Calculations on GaAl3P2Bi2 (space group R3m) with DFT (PBEsol) yield an atomic volume of 25.7 A^3/atom.

With BLYP, we obtain for HfSeH2 (space group R3m) (biaxial ε∥ = -1.5%, (0001) plane) an atomic volume of 12.4 A^3/atom.